Simulation summary

[PBE] NiAuSn8(010) slab (space group C222, no. 21), 17.5 Å film (remark: doubtful): density of electronic states g(E) within roughly 0.2 eV on either side of the Fermi level = 0.472 states/eV per atom
[PET-OMat-S (machine-learned potential)] Hf2VCN2 (space group Imm2, no. 44) (remark: not the ground state): volume = 11.1 Å³ per atom
[PBEsol] Mg2HfZrO6 (space group R3, no. 146) (remark: doubtful: it includes the strain energy of another functional's geometry): heat of formation = -3.18 eV per atom
[PET-OMAD-S+D3(BJ) (machine-learned potential)] TlGaGe2Te2 (space group R3m, no. 160): volume = 27.7 Å³ per atom
[PBE+D3(BJ)] LuCuNI(11-20) slab (space group P3m1, no. 156), 7.4 Å film: calculated Eg = 1.33 eV
[LDA] CdHg2S3(11-20) slab (space group P3m1, no. 156), 8.5 Å film: electron affinity = 5.08 eV
[PBE+D4] Bi2Te3 (space group R-3m): heat of formation = -0.23 eV per atom [experimental value: formation enthalpy = -78.24 kJ/mol (298 K)]
[PBEsol] Ta2WMo2 (space group Fmmm, no. 69): volume = 16.2 Å³ per atom